DFT results

LDA predicts that Bi_Si (site 1 of 4) in monoclinic TiSi2C3 [Cm, monoclinic] (1 in 16) (remark: doubtful) has a cell spin magnetic moment of 0.000 μB and a highest spin moment of any atom of 0.000 μB.
GGA-PBEsol gives Mn_Si (site 5 of 6) in monoclinic SnGe3Si3 [Cm, monoclinic] (1 in 18) (remark: doubtful: the moment doesn't fit the electron count, so bands are partly filled on this k-mesh) a cell spin magnetic moment of 3.444 μB and a highest spin moment of any atom of 3.337 μB.
r²SCAN gives In substituting for Ni in Ca2NiN2 [I4/mmm] (1 in 6) (remark: doubtful: the moment doesn't fit the electron count, so bands are partly filled on this k-mesh) a cell spin magnetic moment of 1.498 μB and a highest spin moment of any atom of 1.131 μB.
r²SCAN predicts that Mn_Si in trigonal Mg2SiO4 (magnesium orthosilicate) [P-3m1, trigonal] (1 in 6) has a cell spin magnetic moment of 3 μB and a highest spin moment of any atom of 2.417 μB.
GGA-PBEsol predicts that Ru_Bi in trigonal SrBi2O6 [P-31m, trigonal] (12.5% Ru) has a cell spin magnetic moment of 3 μB and a highest spin moment of any atom of 1.409 μB.
rVV10 predicts that Nb_Hf (site 1 of 2) in trigonal Hf4ZrS10 [P-3m1, trigonal] (1 in 12) (remark: doubtful: the moment doesn't fit the electron count, so bands are partly filled on this k-mesh) has a cell spin magnetic moment of 0.625 μB and a highest spin moment of any atom of 0.353 μB.
TASK gives As_Te (next to 1 Ag and 3 Mn) in trigonal NaAgMnTe2 [P3m1, trigonal] (1 in 12) (remark: not the ground state; doubtful: the moment doesn't fit the electron count, so bands are partly filled on this k-mesh) a cell spin magnetic moment of 29.33 μB and a highest spin moment of any atom of 4.527 μB.
GGA-PBEsol gives Fe_Cu in cubic NbWMoCu [F-43m, cubic] (1 in 8) (remark: doubtful: the moment doesn't fit the electron count, so bands are partly filled on this k-mesh) a cell spin magnetic moment of 2.096 μB and a highest spin moment of any atom of 1.741 μB.